DFT results

tetragonal Zr2HF (P-4m2, no. 115) | PBE | density of states within about 0.2 eV of the Fermi level 0.497 states/eV per atom | mean Fermi velocity 3.308 10⁵ m/s
Mg3Pb2SiCl18, two-dimensional crystal | PBEsol | electron affinity 6.18 eV